DFT results

substitutional carbon (C_O) with additional hydrogen near the a-Al2O3/a-InGaZn4O7 heterointerface (in the amorphous InGaZn4O7, 1.9 Å away from interface 1) was studied in r2SCAN (remark: one site in one model; the passivant doesn't stay bonded at the defect; this method missed its lab check), where its O–H interatomic distance, q = +7 equals 0.977 Å, its harmonic O-H bond-stretching frequency, q = +7 equals 3467 1/cm, its anharmonic O–H stretching frequency, charge state +7 equals 3205 1/cm, its harmonic ν̃(O–D) for defect charge +7 equals 2524 1/cm and its anharmonic O-D stretch wavenumber at charge state +7 equals 2386 1/cm.